Simulation summary

[DFT-PBEsol] wurtzite Al0.75Sc0.25N containing 8.33 at.% gallium relative to total cations, fully relaxed Al32Sc12Ga4N48 supercell, one special quasi-random structure: cell parameter a = 3.229 Å, c-axis lattice constant = 5.022 Å
[DFT-PBEsol] polar orthorhombic (Pca21) Hf0.25Zr0.75O2 with Ce on 6.25% of the cation sites, stress-free, one quasi-random Zr23Hf7Ce2O64 cell: cell parameter a = 5.268 Å, b-axis lattice parameter = 5.070 Å, c-axis lattice constant = 5.091 Å